alpha-quartz germanium(IV) oxide in P3_121, no. 152, Sr replacing Ge by HSE06 (remark: this charge state isn't settled) -> distance from the Sr atom to its nearest neighbour, O (charge -2) 2.30 Å, displacement of the Sr atom from the lattice site (charge -2) 0.28 Å